DFT results

Compound & Space group & System & Functional & Softest optical mode frequency at q = 0 (negative if unstable) [cm⁻¹] \\
\hline
In2Al5As4P3 & R3m & - & PET-OMat-S (machine-learned potential) & 35.04 \\
MnAuCoGe & F-43m & - & MACE-MPA-0 (machine-learned potential) & 84.45 \\
Zn4SSe2Te & R3m & - & PET-MAD-S 1.6 (machine-learned potential) & 43.05 \\
LaDyCu$_2$Si$_2$ & P$\bar{3}$m1 & - & SevenNet-0 (machine-learned potential) & 71.75 \\
Au$_2$CuSn & Fm$\bar{3}$m & - & DFT (PBEsol) & 79.92 \\
SrLiSb & P6$_3$/mmc & - & optPBE-vdW & 76.28 \\
Zr4C2PSe & P-6m2 & - & MACE-MPA-0 (machine-learned potential) & 89.10 \\
Cd2Zn4S3Se3 & P3m1 & - & PET-MAD-S 1.6+D3(BJ) (machine-learned potential) & 25.03 \\
Mg2CdZnSe4 & Cm & - & PET-MAD-S 1.6 (machine-learned potential) & 47.45 \\
Ru$_8$GaGe$_2$ & Immm & - & DFT (PBEsol) & 68.53 \\
C5FeTe5 & C2/c & - & rVV10 & 12.26 \\
Rh$_6$PtCu & C2/m & - & MACE-MPA-0 (machine-learned potential) & 110.3 \\
perfluoropentacene & C2/m & at 2 GPa & r2SCAN+D3(BJ) & 32.65 \\
Sc$_5$RhAu$_4$ & P4/mmm & - & PET-OMat-S (machine-learned potential) & 37.78 \\
GaAl$_5$P$_4$As$_2$ & Cm & - & PET-OMAD-S+D3(BJ) (machine-learned potential) & 62.70 \\
C$_{22}$H$_{14}$N$_2$ & P2$_1$/c & at 2 GPa & r2SCAN+D3(BJ) & 50.46 \\
CoAsO$_4$ & Pnc2 & - & rev-vdW-DF2 & 208.2 \\
CaRh$_2$ & Fd$\bar{3}$m & - & BLYP & 87.86 \\
C6H18B3Cl6N3Pb3 & R3c & - & SevenNet-0+D3(BJ) (machine-learned potential) & 29.33 \\
CoGa$_2$Al$_6$ & P$\bar{6}$2m & - & DFT (PBEsol) & 95.99 \\
RuPt$_4$NiSi$_4$ & Amm2 & - & DFT (PBEsol) & 73.68 \\
In$_3$GaAl$_3$P$_7$ & R3m & - & PET-OMAD-S+D3(BJ) (machine-learned potential) & 32.24 \\
KGeP & R3m & - & DFT (PBEsol) & 96.62 \\
Hf$_3$Nb & Cmcm & - & PET-OMat-S (machine-learned potential) & 46.21 \\
FeCoNi$_2$ & I4/mmm & - & DFT (PBEsol) & 204.0 \\
Ag3RhCo6 & P3m1 & - & MACE-MPA-0 (machine-learned potential) & 28.98 \\
KBaAs & P$\bar{6}$2m & - & N12 & 33.22 \\
Sr$_2$Rh$_2$Ru & Immm & - & PET-OMat-S (machine-learned potential) & 82.37 \\
CrRePt$_6$ & P4/mmm & - & PET-OMat-S (machine-learned potential) & 78.74 \\
ZnSc$_2$GeN$_4$ & I$\bar{4}$2m & - & N12 & 168.2 \\
B3AlNAs3 & P3m1 & - & GFN1-xTB (tight binding) & -330.4 \\
Y$_3$C$_2$ & R$\bar{3}$m & - & SevenNet-0 (machine-learned potential) & 79.65 \\